First-principles data

We ran PBEsol+SOC on TiW in Cmmm, no. 65 (under uniaxial strain of +3.6% in the [001] direction) and found that its calculated band gap is 0.0 eV.
We ran HSE06 hybrid DFT on Pb2SnTiO6 in P4mm, no. 99 (external pressure of 6 GPa) and found that its calculated band gap is 2.9 eV.